Simulation summary

B at the bcc W Σ3(110) twist grain boundary, one solute atom per 0.85 nm²; DFT (PBEsol) (remark: the same calculation in r2SCAN missed its lab check); segregation energy from an interstitial site in bulk W (negative if bound) (most stable site): -1.58 eV